Calculated properties

- aluminium (Al) in Fm-3m, pair formed by an off-center S_Al substitutional defect and an interstitial N atom, 108-site supercell, pair separation 3.49 Å, 1 common host neighbor, N coordinated by 4 Al and S by 3 Al: PBEsol on rescaled r²SCAN geometries (remark: not checked against measurements; takes r2SCAN's k-mesh correction, which is too large for this functional; may include binding to the vacancy beside S) binding energy (positive for attraction) 0.108 eV
- copper (Cu) in Fm-3m, Ru-S complex formed by replacing two Cu atoms with one Ru and one S, 4.48 Å pair in a 108-site cell, parent sites 4.37 Å apart, 2 host atoms common to both first shells: RPBE on rescaled r²SCAN geometries (remark: the same calculation in r2SCAN missed its lab check on indium's pairs in Cu and Ag) binding energy (positive for attraction) 0.061 eV